1. tetragonal LuCo2Si2 [#139]: a learned potential, harmonic, on a structure that the potential relaxed and DFT didn't lowest optical phonon at Γ (negative if imaginary) by a learned potential 143 cm⁻¹, highest phonon at Γ without the LO shift by a learned potential 447 cm⁻¹, lowest phonon among the waves that double the cell (negative if imaginary) by a learned potential 94 cm⁻¹, most imaginary phonon (negative, or 0 if there is none) by a learned potential 0 cm⁻¹, top of the phonon spectrum by a learned potential 447 cm⁻¹, mean phonon frequency by a learned potential 258 cm⁻¹
2. Ba3FeWMoO9 [P4mm]: r²SCAN magnetic moment 0.00 μB per atom
3. cubic Mg3P2 [#206]: TASK theoretical excess of the least direct gap over the band gap in TASK 0.00 eV
4. orthorhombic La4O4S3 [#38]: r²SCAN lattice thermal conductivity along a at 300 K by the Boltzmann equation in r2SCAN 6.23 W/(m K), lattice thermal conductivity along b at 300 K by the Boltzmann equation in r2SCAN 7.74 W/(m K), lattice thermal conductivity along c at 300 K by the Boltzmann equation in r2SCAN 3.58 W/(m K), free path beyond which half of the heat is carried at 300 K by the Boltzmann equation in r2SCAN 40.7 nm, mean lattice thermal conductivity with one isotope of each element at 300 K by the Boltzmann equation in r2SCAN 5.86 W/(m K), share of the heat-carrying phonons' scattering that is by four-phonon collisions at 300 K by the Boltzmann equation in r2SCAN 4.4 %
5. AlW3O8 [P-1]: derived from Berry phases for the Born charges (r2SCAN+U) largest principal Born charge of W 7.77 e
6. trigonal InSb2O6 [#162]: r2SCAN+rVV10 spin polarisation of the current, negative for the minority spin 0.00 %, root-mean-square Fermi velocity 6.11 10⁵ m/s, lowest plasma frequency of any direction 2.08 eV, resistivity times mean free path 32.3 10⁻¹⁶ Ω m², resistivity times mean free path, along the best axis 26.4 10⁻¹⁶ Ω m², resistivity times mean free path, along the worst axis 58.1 10⁻¹⁶ Ω m²
7. tetragonal Y2MgAg6 [#139]: r²SCAN volume 20.2 Å³ per atom
8. Mg2AsI3Br4 [P-3]: HSE06 magnetic moment 0.00 μB per atom
9. Al5SiO2N5 [P63mc]: r²SCAN volume 9.7 Å³ per atom
10. tetragonal Ta2MoO6 [#136]: r²SCAN largest atomic moment 1.48 μB, magnetisation 0.33 T
11. rhombohedral Co3InSnS2 [#166]: r²SCAN magnetic moment 0.00 μB per atom
12. tetragonal Fe2GeS4 [#111]: r²SCAN density 3.62 g/cm³, energy above competing phases -7 meV/atom, cohesive energy 4.07 eV/atom
13. orthorhombic LiYSnTe3 [#44]: r2SCAN+rVV10 bulk modulus 39 GPa
14. CaPd3O6 [Cmmm]: r²SCAN mean linear thermal expansion at 300 K in the full quasi-harmonic approximation by r2SCAN 6.6 10⁻⁶/K, share of the positive part of the expansion at 300 K that modes with a negative Grüneisen parameter cancel, by r2SCAN 1 %, ratio of the lattice thermal conductivity to the linear expansion at 300 K in r2SCAN 6.31 MW/m
15. triclinic KNi2CoO6 [#1]: r2SCAN+U magnetic moment 0.00 μB per atom
16. tetragonal LuHfOsB2 [#127]: r²SCAN bulk modulus 203 GPa
17. B20 CoSi, (110) facet, ISPIN = 1: r²SCAN work function 5.06 eV; vs experiment: CoSi (P213): work function = 4.87 eV (polycrystal)
18. monoclinic Sc2Ti2O7 [#8]: r²SCAN theoretical band gap 3.17 eV
19. α-GeTe: r²SCAN electronic permittivity 36.87; vs experiment: electronic permittivity = 35 (2e+20 carriers per cm³)
20. orthorhombic Ta3B2C [#65]: Meep, on r2SCAN wire-grid extinction ratio at 193 nm 26.3 dB, wire-grid transmittance at 193 nm 29 %
21. rhombohedral ScIr(BO3)2 [#148]: HSE06 theoretical least direct gap 3.75 eV
22. monoclinic Hf3OS5 [#11]: r2SCAN+rVV10 energy above competing phases 41 meV/atom
23. tetragonal CuGa2O4 [#141], temperature: 300: Boltzmann equation in r2SCAN+U (remark: without scattering by spins) mean lattice thermal conductivity in r2SCAN+U at 300 K 3.50 W/(m K), lattice thermal conductivity in its worst direction at 300 K by the Boltzmann equation in r2SCAN+U 3.02 W/(m K), ratio of the best direction's lattice thermal conductivity to the worst's at 300 K by the Boltzmann equation in r2SCAN+U 1.26
24. Sc3MoN4 [P2/c]: r²SCAN volume 10.9 Å³ per atom